Task: estimate the r²SCAN+rVV10 result for the neutral point defect In$_{P}$ (site 2 of 2) in Ga$_3$In$_3$P$_2$Sb$_4$ [P2] (24-atom supercell, elemental reference states) (remark: doubtful: it includes the strain energy of another functional's geometry).
Answer: formation energy 1.01 eV

Q: What does DFT (LDA) give for the neutral point defect Vac$_{Ru}$ in Ru$_2$Ba$_3$KO$_9$ [P6$_3$/mmc] (30-atom supercell, elemental reference states) (remark: doubtful: it includes the strain energy of another functional's geometry)?
A: The formation energy is 8.25 eV.

Q: What does DFT-r2SCAN give for the neutral point defect Ge$_{i}$ in zinc-blende SiGe (32-atom supercell, Si-rich conditions) (remark: doubtful: it includes the strain energy of another functional's geometry)?
A: The formation energy is 4.30 eV.

Task: estimate the DFT-PBEsol result for the neutral point defect Na$_{i}$ in sulphohalite (Na$_6$S$_2$O$_8$FCl) (36-atom supercell, elemental reference states).
Answer: formation energy 2.51 eV

Task: estimate the optB88-vdW result for the neutral point defect As$_{Nb}$ in NbAsP [C2/m] (36-atom supercell, elemental reference states) (remark: doubtful: it includes the strain energy of another functional's geometry).
Answer: formation energy 4.08 eV

Q: What does PET-OMat-S (machine-learned potential) give for the neutral point defect Sb$_{i}$ in NiSb$_2$ [Pnnm] (24-atom supercell, Ni-rich conditions)?
A: The formation energy is 2.56 eV.

Q: What does DFT-r2SCAN give for the neutral point defect Vac$_{Pd}$ (next to 3 Ca and 6 Pb) in PbPdCa [P$\bar{6}$2m] (27-atom supercell, elemental reference states)?
A: The formation energy is 1.26 eV.

Q: What does PET-OMat-S+D3(BJ) (machine-learned potential) give for the neutral point defect Se$_{i}$ in Mo$_2$S$_3$Se [P$\bar{3}$m1] (36-atom supercell, elemental reference states)?
A: The formation energy is 2.07 eV.

Q: What does DFT-PBEsol give for the neutral point defect Vac$_{Ga}$ in a sheet of GaTe (36-atom supercell, Te-rich conditions)?
A: The formation energy is 1.46 eV.

Q: What does MACE-MPA-0 (machine-learned potential) give for the neutral point defect Vac$_{Pt}$ in post-perovskite PtCaO$_3$ (30-atom supercell, elemental reference states)?
A: The formation energy is 3.18 eV.

Q: What does LAK give for the neutral point defect Mg$_{Zn}$ in ZnMgO$_2$ [R3m] (28-atom supercell, elemental reference states) (remark: doubtful: it includes the strain energy of another functional's geometry)?
A: The formation energy is -2.25 eV.

Q: What does AM05 give for a neutral Ge vacancy in GeS [R3m] (32-atom cell, Ge-rich) (remark: doubtful: it includes the strain energy of another functional's geometry)?
A: The formation energy is 0.39 eV.

Q: What does DFT-PBEsol give for the neutral point defect Vac$_{N}$ (site 4 of 4) in InSc$_5$N$_6$ [P2/m] (24-atom supercell, elemental reference states)?
A: The formation energy is 3.98 eV.

Q: What does r²SCAN+D3(BJ) give for the neutral point defect Vac$_{Mg}$ (4-fold site) in SnMgO$_2$ [P2$_1$/m] (32-atom supercell, elemental reference states) (remark: doubtful: it includes the strain energy of another functional's geometry)?
A: The formation energy is 6.81 eV.

Q: What does PET-MAD-S 1.6 (machine-learned potential) give for a neutral Ga vacancy (next to 3 N and 1 P) in Ga2NP [R3m] (28-atom cell, from the pure elements)?
A: The formation energy is 3.89 eV.

Task: estimate the DFT (LDA) result for a neutral N vacancy (next to 2 Ti and 4 Zr) in ZrTiN2 [P4/mmm] (32-atom cell, from the pure elements).
Answer: formation energy 3.84 eV

Task: estimate the r²SCAN+rVV10 result for the neutral point defect Cu$_{i}$ in ThBaBr$_6$ [Pmma] (32-atom supercell, elemental reference states) (remark: doubtful: it includes the strain energy of another functional's geometry).
Answer: formation energy 2.12 eV

Task: estimate the TPSS result for the neutral point defect Vac$_{O}$ (4-fold site) in TiZr$_2$HfO$_8$ [I$\bar{4}$] (24-atom supercell, elemental reference states) (remark: doubtful: it includes the strain energy of another functional's geometry).
Answer: formation energy 5.42 eV

Task: estimate the PET-MAD-S 1.6 (machine-learned potential) result for the neutral point defect Vac$_{Ti}$ (site 1 of 3) in Ti$_5$HfN$_6$ [P$\bar{3}$m1] (48-atom supercell, elemental reference states).
Answer: formation energy 3.42 eV

Q: What does DFT-PBE give for the neutral point defect Vac$_{In}$ in InZr$_2$C MAX phase (32-atom supercell, elemental reference states) (remark: doubtful: it includes the strain energy of another functional's geometry)?
A: The formation energy is 2.49 eV.

Q: What does DFT-PBEsol give for a neutral Hf vacancy in HfTiO4 [Pmc21] (24-atom cell, from the pure elements)?
A: The formation energy is 15.33 eV.

Q: What does PET-OMat-S (machine-learned potential) give for the neutral point defect Vac$_{W}$ in WTaS$_2$Se$_2$ [P$\bar{6}$m2] (24-atom supercell, elemental reference states) (remark: doubtful: it includes the strain energy of another functional's geometry)?
A: The formation energy is 5.70 eV.

Task: estimate the DFT-r2SCAN result for the neutral point defect Vac$_{Zr}$ (site 1 of 2) in SnZr$_3$Ba$_4$O$_{12}$ [P4/mmm] (40-atom supercell, elemental reference states).
Answer: formation energy 17.79 eV

Q: What does DFT-PBE give for the neutral point defect Vac$_{Ge}$ in CdGeNAs [P3m1] (36-atom supercell, elemental reference states) (remark: doubtful)?
A: The formation energy is 3.39 eV.

Task: estimate the PET-OMat-S (machine-learned potential) result for the neutral point defect Vac$_{Al}$ (site 2 of 3) in Al$_6$WNb [Cmmm] (32-atom supercell, elemental reference states).
Answer: formation energy 1.48 eV

Task: estimate the DFT-PBEsol result for a neutral In-on-Al antisite (next to 4 As) in In4Al2As5Sb [Cm] (36-atom cell, from the pure elements).
Answer: formation energy 0.41 eV

Q: What does rev-vdW-DF2 give for the neutral point defect Vac$_{Mo}$ in MoWSe$_2$Te$_2$ [P$\bar{6}$m2] (-0.75% biaxial strain in the (0001) plane of the ordered structure, 24-atom supercell, referenced to the pure elements)?
A: The formation energy is 5.02 eV.

Task: estimate the TPSS result for the neutral point defect Si$_{Ge}$ in Si$_4$GeC$_3$ [P$\bar{4}$3m] (32-atom supercell, elemental reference states) (remark: doubtful: it includes the strain energy of another functional's geometry).
Answer: formation energy -0.35 eV

Task: estimate the DFT-PBEsol result for the neutral point defect Ba$_{i}$ in Nb$_2$PbBaO$_6$ [Fm$\bar{3}$m] (30-atom supercell, elemental reference states).
Answer: formation energy 6.38 eV

Q: What does PBE+D3(BJ) give for the neutral point defect Vac$_{S}$ (site 4 of 4) in Mo$_3$WS$_8$ [Pmm2] (24-atom supercell, elemental reference states)?
A: The formation energy is 3.34 eV.

Task: estimate the DFT-PBEsol result for the neutral point defect F$_{i}$ in SnGeO$_4$ [Cmmm] (24-atom supercell, elemental reference states).
Answer: formation energy 1.41 eV

Task: estimate the DFT-r2SCAN result for a neutral N vacancy in Ta2CN [P3m1] (36-atom cell, from the pure elements).
Answer: formation energy 1.87 eV